Formula, Symmetry, System, Theory, Remark, Result
Mg3Ni3MnO8, R-3m, -, HSE06, -, net magnetic moment 0.20 μB/atom
ZnCrF5, C2/c, start: HSE06, DFT (HSE06), -, band gap of the HSE06 run from which G0W0 starts 5.32 eV
Li6Ti2O7, C2/c, -, r²SCAN, -, formation energy -2.70 eV/atom
Mn11Pd21, P4/mmm, -, r²SCAN, -, shear modulus 61 GPa; Young's modulus 161 GPa
PbTi2O6, C2/m, -, HSE06, -, volume 11.9 Å³/atom
Zn2(BO3)(OH), P2_1, -, r²SCAN, -, net magnetic moment 0.00 μB/atom
CaAl2O4, P6322, -, HSE06, -, theoretical band gap 4.83 eV
Ti4CrGe3, I4/mcm, -, "r²SCAN+DMFT at 600 K with a fixed double counting, paramagnetic", -, paramagnet's gap by DMFT 0.0 eV; mass enhancement by DMFT 1.28; instantaneous local moment by DMFT 2.065 μB
FeGa6Ge2, P-62m, -, r²SCAN, -, net magnetic moment 0.00 μB/atom
AgGeF6, P-1, -, r²SCAN+rVV10, -, largest atomic moment 0.62 μB; magnetisation 0.00 T; lead of parallel spins over the best other order -1 meV per magnetic atom
Nb2Fe3Ga, P6_3/mmc, -, r²SCAN, -, shear modulus 86 GPa; Young's modulus 220 GPa
SrIn2I8, I422, -, r²SCAN+rVV10, the crystal is unstable, energy to give off solid I 0.51 eV per I atom
Ge3As2Te6, R-3m, -, r²SCAN+rVV10, -, volume 27.2 Å³/atom
Zr5HgPb3, P6_3/mcm, -, r²SCAN, -, formation energy -0.39 eV/atom
La2Ir5B4, Fmmm, -, r²SCAN, -, bulk modulus 218 GPa
ordered CdTe0.5Se0.25S0.25, I-4, -, r²SCAN, -, density 5.48 g/cm³; energy above competing phases 16 meV/atom; cohesive energy 2.45 eV/atom